According to r²SCAN, amorphous gallium zinc oxide (1:1 Ga:Zn) with one O replaced by N (site: O, original bonds: O–Ga 1.86 Å, O–Ga 1.87 Å, O–Zn 1.93 Å) (remark: a learned potential made the glass; not checked against measurements, and a related check on crystals missed; one site in one model) has a reaction energy of filling the O vacancy (negative if favourable) (from ½N2, charge 0 when empty and -1 when filled, Fermi level at the conduction band minimum) of 0.14 eV and a reaction energy of filling the O vacancy (negative if favourable) (from ½N2, charge +2 when empty and -1 when filled, Fermi level at the conduction band minimum) of -0.64 eV.
According to DD-PBE0, a substitutional fluorine impurity (F_O) in amorphous In-Ga-Zn-O of composition In:Ga:Zn = 1:3:2 (in place of an O atom that had three Ga nearest neighbors at 1.85, 1.87 and 1.89 Å) (remark: a learned potential made the glass; not checked against measurements; one site in one model) has a reaction energy of filling the O vacancy (negative if favourable) (from ½F2, charge 0 when empty and +1 when filled, Fermi level at the conduction band minimum) of -3.29 eV and a reaction energy of filling the O vacancy (negative if favourable) (from ½F2, charge +2 when empty and +1 when filled, Fermi level at the conduction band minimum) of -3.89 eV.
According to DD-PBE0, amorphous gallium zinc oxide (1:2 Ga:Zn) with one O replaced by N (site: O, original bonds: O–Ga 1.86 Å, O–Ga 1.88 Å, O–Zn 1.96 Å) (remark: a learned potential made the glass; not checked against measurements, and a related check on crystals missed; one site in one model) has a reaction energy of filling the O vacancy (negative if favourable) (from ½N2, charge 0 when empty and -1 when filled, Fermi level at the conduction band minimum) of -1.45 eV and a reaction energy of filling the O vacancy (negative if favourable) (from ½N2, charge +2 when empty and -1 when filled, Fermi level at the conduction band minimum) of -3.55 eV.
According to HISS, amorphous indium zinc oxide (2:1 In:Zn) with one O replaced by Cl (site of an O atom bonded in the pristine cell to Zn at 1.87 Å, In at 2.04 Å, Zn at 2.05 Å) (remark: a learned potential made the glass; not checked against measurements; one site in one model; includes a lasting rearrangement of the glass) has a reaction energy of filling the O vacancy (negative if favourable) (from ½Cl2, charge 0 when empty and +1 when filled, Fermi level at the conduction band minimum) of -2.23 eV and a reaction energy of filling the O vacancy (negative if favourable) (from ½Cl2, charge +2 when empty and +1 when filled, Fermi level at the conduction band minimum) of -3.89 eV.
According to HISS, a substitutional chlorine impurity (Cl_O) in amorphous In-Ga-Zn-O of composition In:Ga:Zn = 2:1:2 (O site with Ga–O = 1.82 Å and In–O = 2.17, 2.27, 2.31 Å before defect formation) (remark: a learned potential made the glass; not checked against measurements; one site in one model) has a reaction energy of filling the O vacancy (negative if favourable) (from ½Cl2, charge 0 when empty and +1 when filled, Fermi level at the conduction band minimum) of -1.61 eV and a reaction energy of filling the O vacancy (negative if favourable) (from ½Cl2, charge +2 when empty and +1 when filled, Fermi level at the conduction band minimum) of -2.20 eV.
At the HSE06 (relaxed in HSE06) level, substitutional F at the O site in amorphous InGaZnO$_{4}$ (original O-site coordination: 1 Ga + 2 Zn at 1.83, 1.93 and 1.96 Å, respectively) (remark: a learned potential made the glass; not checked against measurements; one site in one model; includes a lasting rearrangement of the glass) shows a reaction energy of filling the O vacancy (negative if favourable) (from ½F2, charge 0 when empty and +1 when filled, Fermi level at the conduction band minimum) of -4.73 eV and a reaction energy of filling the O vacancy (negative if favourable) (from ½F2, charge +2 when empty and +1 when filled, Fermi level at the conduction band minimum) of -4.22 eV.
At the HSE06 level, a substitutional chlorine impurity (Cl_O) in amorphous In-Ga-Zn-O of composition In:Ga:Zn = 1:1:2 (nearest neighbors of the original O atom: Zn (1.98 Å), In (2.11 Å), Zn (2.13 Å), In (2.21 Å)) (remark: a learned potential made the glass; not checked against measurements; one site in one model; includes a lasting rearrangement of the glass) shows a reaction energy of filling the O vacancy (negative if favourable) (from ½Cl2, charge +2 when empty and +1 when filled, Fermi level at the conduction band minimum) of -2.08 eV.
At the DD-PBE0 level, a substitutional chlorine impurity (Cl_O) in amorphous In-Ga-Zn-O of composition In:Ga:Zn = 5:1:6 (at an O site with original bond lengths of 1.94, 1.97 and 2.03 Å (Zn–O) and 2.10 Å (In–O)) (remark: a learned potential made the glass; not checked against measurements; one site in one model; includes a lasting rearrangement of the glass) shows a reaction energy of filling the O vacancy (negative if favourable) (from ½Cl2, charge 0 when empty and +1 when filled, Fermi level at the conduction band minimum) of -1.90 eV and a reaction energy of filling the O vacancy (negative if favourable) (from ½Cl2, charge +2 when empty and +1 when filled, Fermi level at the conduction band minimum) of -1.90 eV.